Calculated properties

Within r²SCAN, TaFeCaSrO$_6$ in P2$_1$, no. 4 is found to have an IR intensity of the strongest mode of 2192 km/mol per formula unit, a total IR intensity per unit volume of 112.85 km/mol per Å³, a fraction of the total IR intensity in the strongest line of 16 % and a frequency of the highest optical mode at q = 0 neglecting LO–TO splitting of 818 1/cm.
Cu$_2$VO$_7$As in Cc, no. 9 was studied in r2SCAN+U, where its IR intensity of the strongest mode equals 2079 km/mol per formula unit, its total IR intensity per unit volume equals 59.20 km/mol per Å³, its fraction of the total IR intensity in the strongest line equals 24 % and its frequency of the highest optical mode at q = 0 neglecting LO–TO splitting equals 996 1/cm.